DFT results

## wurtzite ZnTe (space group P63mc)
SOGGA results
relative energy vs. the sphalerite-type polymorph: 5.51 meV/atom

## rock salt MgSe (space group Fm-3m)
SCAN results
relative energy vs. the sphalerite-type polymorph: 12.43 meV/atom

## w-BAs
WC results
remark: doubtful: it includes the strain energy of another functional's geometry
relative energy vs. the sphalerite-type polymorph: 7.96 meV/atom

## ZnSe (space group P63/mmc)
RPA@r2SCAN results
relative energy vs. the sphalerite-type polymorph: 307.8 meV/atom

## wurtzite GaP
SCAN results
remark: doubtful: it includes the strain energy of another functional's geometry
relative energy vs. the sphalerite-type polymorph: 10.16 meV/atom

## wurtzite BeSe (space group P63mc)
PET-MAD-S 1.6+D3(BJ) (machine-learned potential) results
relative energy vs. the sphalerite-type polymorph: 13.53 meV/atom

## BP (space group P-6m2)
HSE06 results
remark: doubtful: it includes the strain energy of another functional's geometry
relative energy vs. the sphalerite-type polymorph: 1490 meV/atom

## B1 ZnO
LDA results
relative energy vs. the sphalerite-type polymorph: 113.3 meV/atom

## wurtzite HgS
vdW-DF-C09 results
relative energy vs. the sphalerite-type polymorph: 0.94 meV/atom

## rock salt GaAs
PET-OMAD-S (machine-learned potential) results
relative energy vs. the sphalerite-type polymorph: 263.6 meV/atom

## NiAs-type BeTe (space group P63/mmc)
GFN1-xTB (tight binding) results
relative energy vs. the sphalerite-type polymorph: 828.4 meV/atom

## AlAs (space group P42/mnm)
r2SCAN+D3(BJ) results
remark: doubtful: it includes the strain energy of another functional's geometry
relative energy vs. the sphalerite-type polymorph: 80.52 meV/atom